{"formula": "Be2GeSiP4", "sg": "I-4", "xc": "r2SCAN", "bulk over shear modulus": 1.30, "longitudinal sound speed [km/s]": 8.10, "transverse sound speed [km/s]": 4.99, "mean sound speed [km/s]": 5.51, "Debye temperature [K]": 637, "minimum lattice thermal conductivity [W/(m K)]": 1.5}
{"formula": "VF4", "sg": "P2_1/c", "xc": "r2SCAN+U+rVV10 shifted to the HSE06 gap", "refractive index at long wavelengths": 1.69, "electronic permittivity": 2.84, "refractive index at 589 nm": 1.71, "birefringence at long wavelengths": 0.255, "birefringence at 589 nm": 0.274, "Abbe number": 34}
{"formula": "Zr12CuAl3", "sg": "P4/mmm", "xc": "r2SCAN", "mean Bader charge (Zr) [e]": 0.44, "mean Bader charge (Cu) [e]": -1.50, "mean Bader charge (Al) [e]": -1.27}
{"formula": "YFeBC", "sg": "P4/nmm", "xc": "r2SCAN", "log moment slope with log volume": 1.17, "hydrostatic bulk modulus [GPa]": 133}